Simulation summary

When interstitial rhodium in Nb2N (No. 162) is calculated with r2SCAN meta-GGA (remark: not checked against measurements; a lower, disordered structure isn't counted), the solution energy of Rh relative to bulk Rh is 5.13 eV.